Calculated properties

r²SCAN gives neutral antimony on the gold site in hexagonal Au2Ga2Sb (P6_3/mmc) (30-atom cell) an electronic density of states near the Fermi level (within about 0.4 eV) of 0.332 states/eV per atom.
HSE06 predicts that tetragonal Nb8Ru (I4/mmm) has a calculated bandgap energy of 0.00 eV.
SG4 gives the (010) surface of Zr2NiS4 (Cm) (3.6 Å film) (remark: doubtful: it includes the strain energy of another functional's geometry) a surface energy of 0.77 J m⁻².
DD-r2SCANH gives In4Se3S (P63mc) a calculated max. energy gap near E_F of 1.579 eV and a calculated energy separation between the highest filled and lowest empty states of 1.579 eV.
r²SCAN gives arsenic substituting for germanium in cubic V6AlGe (Pm-3) (1 in 4) an a of 4.756 Å, an average bond length at the dopant site (12 nearest neighbors) of 2.650 Å and a ΔV/V (per-atom volumes) of -0.209 %.
PET-OMAD-S (machine-learned potential) gives monoclinic Mg2Al3GaGe2N8 (Cm) a G_H of 90.43 GPa, an isotropic Young's modulus in the Voigt–Reuss–Hill (VRH) scheme of 228.6 GPa, a largest normal-mode wavenumber at the simulation cell's Brillouin-zone center of 798.2 cm⁻¹, a mixing energy relative to MgGa2GeN4 and MgAl2GeN4 in the Amm2 structure of 0.495 meV atom⁻¹, a VRH Poisson's ratio of 0.264 and a polycrystalline longitudinal sound velocity of 8.207 km/s.
r²SCAN predicts that a neutral zinc-site vacancy (13-fold site) in tetragonal BaLa2Zn3 (P4/mmm) (24-atom cell) has an electronic density of states near the Fermi level (within about 0.4 eV) of 0.895 states/eV per atom.
PBEsol+D3 gives a sheet of Bi2Sb2Te3Se3 (remark: doubtful: it includes the strain energy of another functional's geometry) a ΔE_mix vs. isostructural 2D BiSbTe3 and 2D BiSbSe3 of 18.24 meV atom⁻¹.